crystal	space group	system	theory	remark	result
Au2 Ca2 La1	-	slab cut parallel to the (101) plane, ~8 Å thick, indexed on the ordered crystal's axes, outermost Ca replaced by Mg	DFT-HSE06	-	work function φ 3.08 eV
GaAlNAs	Pmn21	(100) surface, 13.9 Å film	DFT-PBEsol	-	calculated band-gap energy 0.61 eV
(110)-oriented Ba2 Cd1 surface	I4/mmm, no. 139	film 11.9 angstroms in thickness	DFT-r2SCAN	-	average DOS within approximately ±0.2 eV of the Fermi level 1.032 states/eV per atom
Al6 In1 P7	I-4m2, no. 119	substitutional carbon on the phosphorus site (site 1 of 4), substituted fraction x = 1/14	DFT-HSE06	-	calculated width of the largest electronic gap close to EF 1.911 eV; calculated HOMO-LUMO gap 0.000 eV
Cu1 Sc4 Te1	P2_1/m, no. 11	substitutional phosphorus on the tellurium site, 25% P doping	DFT-r2SCAN	-	average DOS within approximately ±0.4 eV of the Fermi level 0.956 states/eV per atom
(110)-oriented Hf1 N2 Zn1 surface	I-42d, no. 122	film 5.0 angstroms in thickness	DFT-HSE06	-	E_surf 1.72 J m-2
Al1 As2 In5 P2 Sb2	Pm, no. 6	-	PET-OMAD-S (machine-learned potential)	-	cell volume per atom 28.3 Å3/atom
MgRh2PtB	P4/mmm	neutral Rh vacancy, 30-atom cell	SOGGA11	-	average DOS within approximately ±0.4 eV of the Fermi level 0.629 states/eV per atom
(110)-oriented Ta5 W3 surface	P4/mmm, no. 123	film 9.1 angstroms in thickness	DFT-PBEsol	-	E_surf 2.96 J m-2
C1 Nb10 Si6	P-31m, no. 162	neutral carbon self-interstitial, 34-atom host supercell	DFT-HSE06	-	average DOS within approximately ±0.4 eV of the Fermi level 0.394 states/eV per atom
ordered ScP0.5Sb0.5	P4/mmm, no. 123	-	MACE-MPA-0 (machine-learned potential)	-	cell volume per atom 22.3 Å3/atom
Mo3S3Se2Te	P3m1	Sb substituting for Te, 1 in 4	rev-vdW-DF2	doubtful: it includes the strain energy of another functional's geometry	substitution energy E_sub 0.81 eV